First-principles data

We ran transition-state theory on PBEsol with r²SCAN+rVV10's prefactor on Pt/Cu(111) (single adatom) (remark: the same calculation in r2SCAN+rVV10 missed its lab check on barriers; only a scale, as the barrier is under 3 kT) and found that its hop frequency per pathway in the easiest direction at 25 °C is 2.7e+11 s⁻¹, its hop frequency per pathway in the easiest direction at 100 °C is 4e+11 s⁻¹, its hop frequency per pathway in the easiest direction at 250 °C is 6.3e+11 s⁻¹ and its hop frequency per pathway in the easiest direction at 400 °C is 8e+11 s⁻¹. When a single Cu adatom on one pseudomorphic layer of Ta grown on W(110) is calculated with transition-state theory on PBEsol with r²SCAN+rVV10's prefactor (remark: not checked against measurements; the added element's arrangement is assumed), the hop frequency per pathway in the easiest direction at 25 °C is 8.9e+06 s⁻¹, the hop frequency per pathway in the easiest direction at 100 °C is 9.4e+07 s⁻¹, the hop frequency per pathway in the easiest direction at 250 °C is 1.4e+09 s⁻¹ and the hop frequency per pathway in the easiest direction at 400 °C is 6.1e+09 s⁻¹. When a single Mo adatom on Ta(110) with Ti in a quarter of its top layer is calculated with transition-state theory on PBEsol (remark: not checked against measurements; the added element's arrangement is assumed), the hop frequency per pathway in the easiest direction at 25 °C is 3.8 s⁻¹, the hop frequency per pathway in the easiest direction at 100 °C is 880 s⁻¹, the hop frequency per pathway in the easiest direction at 250 °C is 440000 s⁻¹ and the hop frequency per pathway in the easiest direction at 400 °C is 1.4e+07 s⁻¹. We ran transition-state theory on r²SCAN+rVV10 with RPBE's prefactor on one Cu atom adsorbed on two Ni monolayers grown pseudomorphically on Co(0001) (remark: not checked against measurements; the added element's arrangement is assumed; only a scale, as the barrier is under 3 kT) and found that its hop frequency per pathway in the easiest direction at 100 °C is 1.3e+11 s⁻¹, its hop frequency per pathway in the easiest direction at 250 °C is 2.7e+11 s⁻¹ and its hop frequency per pathway in the easiest direction at 400 °C is 4.1e+11 s⁻¹. When Ru/Nb(100) (single adatom) is calculated with transition-state theory on RPBE with r²SCAN+rVV10's prefactor (remark: the same calculation in r2SCAN+rVV10 missed its lab check on barriers), the hop frequency per pathway in the easiest direction at 25 °C is 2.9e-13 s⁻¹, the hop frequency per pathway in the easiest direction at 100 °C is 3.2e-08 s⁻¹, the hop frequency per pathway in the easiest direction at 250 °C is 0.018 s⁻¹ and the hop frequency per pathway in the easiest direction at 400 °C is 28 s⁻¹. When an isolated Rh adatom on F-passivated Si(111) with one F per top-layer Si atom is calculated with transition-state theory on HSE06//r²SCAN+rVV10 with r²SCAN+rVV10's prefactor (remark: the same calculation in r2SCAN+rVV10 missed its lab check on barriers; it lies within the top layers, so is no ordinary adatom; may depend on the cell and k-mesh; an idealized termination), the hop frequency per pathway in the easiest direction at 25 °C is 1.2e-16 s⁻¹, the hop frequency per pathway in the easiest direction at 100 °C is 4.7e-11 s⁻¹, the hop frequency per pathway in the easiest direction at 250 °C is 0.00011 s⁻¹ and the hop frequency per pathway in the easiest direction at 400 °C is 0.39 s⁻¹. When one adsorbed H atom on the bare (10-10) surface of GaN is calculated with transition-state theory on HSE06//r²SCAN+rVV10 with r²SCAN+rVV10's prefactor (remark: the same calculation in r2SCAN+rVV10 missed its lab check on barriers), the hop frequency per pathway in the easiest direction at 25 °C is 3.1e-21 s⁻¹, the hop frequency per pathway in the easiest direction at 100 °C is 2e-14 s⁻¹, the hop frequency per pathway in the easiest direction at 250 °C is 1.2e-06 s⁻¹ and the hop frequency per pathway in the easiest direction at 400 °C is 0.026 s⁻¹. When a single Hf adatom on graphene is calculated with transition-state theory on r²SCAN+rVV10 (remark: this method missed its lab check on barriers; assumes that the spin changes freely along the path; functionals disagree on its spin), the hop frequency per pathway in the easiest direction at 25 °C is 2.8e+06 s⁻¹, the hop frequency per pathway in the easiest direction at 100 °C is 5.4e+07 s⁻¹, the hop frequency per pathway in the easiest direction at 250 °C is 1.6e+09 s⁻¹ and the hop frequency per pathway in the easiest direction at 400 °C is 1e+10 s⁻¹. We ran transition-state theory on PBEsol with r²SCAN+rVV10's prefactor on a single Ru adatom on Ir(111) under 1.5% of biaxial tension (remark: not checked against measurements; functionals disagree on its spin) and found that its hop frequency per pathway in the easiest direction at 25 °C is 8800 s⁻¹, its hop frequency per pathway in the easiest direction at 100 °C is 440000 s⁻¹, its hop frequency per pathway in the easiest direction at 250 °C is 3.8e+07 s⁻¹ and its hop frequency per pathway in the easiest direction at 400 °C is 4.5e+08 s⁻¹. We ran transition-state theory on RPBE with PBEsol's prefactor on one Cu adatom on the Ti(0001) surface biaxially compressed by 1.5% (remark: not checked against measurements; only a scale, as the barrier is under 3 kT) and found that its hop frequency per pathway in the easiest direction at 25 °C is 1.2e+12 s⁻¹, its hop frequency per pathway in the easiest direction at 100 °C is 1.4e+12 s⁻¹, its hop frequency per pathway in the easiest direction at 250 °C is 1.6e+12 s⁻¹ and its hop frequency per pathway in the easiest direction at 400 °C is 1.7e+12 s⁻¹. When a single copper adatom on Ru(0001) whose surface layer is a quarter Pt is calculated with transition-state theory on RPBE with r²SCAN+rVV10's prefactor (remark: not checked against measurements; the added element's arrangement is assumed; only a scale, as the barrier is under 3 kT), the hop frequency per pathway in the easiest direction at 400 °C is 9.5e+10 s⁻¹. When an isolated Si atom on pristine Pnma-NiSi(010) (b < a, c) is calculated with transition-state theory on RPBE with r²SCAN+rVV10's prefactor (remark: the same calculation in r2SCAN+rVV10 missed its lab check on barriers; the thin slab distorts; the surface is metastable, as it has a lower form), the hop frequency per pathway in the easiest direction at 25 °C is 0.00016 s⁻¹, the hop frequency per pathway in the easiest direction at 100 °C is 0.35 s⁻¹, the hop frequency per pathway in the easiest direction at 250 °C is 2200 s⁻¹ and the hop frequency per pathway in the easiest direction at 400 °C is 290000 s⁻¹. We ran transition-state theory on PBEsol with r²SCAN+rVV10's prefactor on one Mo adatom on Mo(110) with substitutional Sn at x = 0.25 in the first atomic layer (remark: not checked against measurements; the added element's arrangement is assumed) and found that its hop frequency per pathway in the easiest direction at 25 °C is 6.9e-16 s⁻¹, its hop frequency per pathway in the easiest direction at 100 °C is 2.6e-10 s⁻¹, its hop frequency per pathway in the easiest direction at 250 °C is 0.00060 s⁻¹ and its hop frequency per pathway in the easiest direction at 400 °C is 2.0 s⁻¹. We ran transition-state theory on RPBE with r²SCAN+rVV10's prefactor on one adsorbed Mo atom on the bare (110) surface of NiAl (remark: the same calculation in r2SCAN+rVV10 missed its lab check on barriers; functionals disagree on its spin) and found that its hop frequency per pathway in the easiest direction at 25 °C is 170000 s⁻¹, its hop frequency per pathway in the easiest direction at 100 °C is 4.7e+06 s⁻¹, its hop frequency per pathway in the easiest direction at 250 °C is 2e+08 s⁻¹ and its hop frequency per pathway in the easiest direction at 400 °C is 1.6e+09 s⁻¹. We ran transition-state theory on RPBE with PBEsol's prefactor on one adsorbed rhodium atom on the (110) surface of Rh (remark: the same calculation in r2SCAN+rVV10 missed its lab check on barriers; functionals disagree on its spin) and found that its hop frequency per pathway in the easiest direction at 25 °C is 7200 s⁻¹, its hop frequency per pathway in the easiest direction at 100 °C is 330000 s⁻¹, its hop frequency per pathway in the easiest direction at 250 °C is 2.6e+07 s⁻¹ and its hop frequency per pathway in the easiest direction at 400 °C is 3e+08 s⁻¹. We ran transition-state theory on PBEsol with r²SCAN+rVV10's prefactor on one adsorbed In atom on the bare (110) surface of InAs (remark: the same calculation in r2SCAN+rVV10 missed its lab check on barriers) and found that its hop frequency per pathway in the easiest direction at 25 °C is 2.3e+07 s⁻¹, its hop frequency per pathway in the easiest direction at 100 °C is 2.1e+08 s⁻¹, its hop frequency per pathway in the easiest direction at 250 °C is 2.6e+09 s⁻¹ and its hop frequency per pathway in the easiest direction at 400 °C is 1e+10 s⁻¹. We ran transition-state theory on r²SCAN+rVV10 on a single Pt adatom on monolayer WSe2 (remark: this method missed its lab check on barriers) and found that its hop frequency per pathway in the easiest direction at 25 °C is 470 s⁻¹, its hop frequency per pathway in the easiest direction at 100 °C is 51000 s⁻¹, its hop frequency per pathway in the easiest direction at 250 °C is 1.1e+07 s⁻¹ and its hop frequency per pathway in the easiest direction at 400 °C is 2e+08 s⁻¹. We ran transition-state theory on rev-vdW-DF2 on an isolated Co atom on pristine W2N(001) (tetragonal, prototype β-Mo2N) (remark: the same calculation in r2SCAN+rVV10 missed its lab check on barriers; the adatom is metastable, as it's lower once it enters or rearranges the surface; the surface is metastable, as it has a lower form) and found that its hop frequency per pathway in the easiest direction at 25 °C is 2.8e-06 s⁻¹, its hop frequency per pathway in the easiest direction at 100 °C is 0.012 s⁻¹, its hop frequency per pathway in the easiest direction at 250 °C is 170 s⁻¹ and its hop frequency per pathway in the easiest direction at 400 °C is 34000 s⁻¹.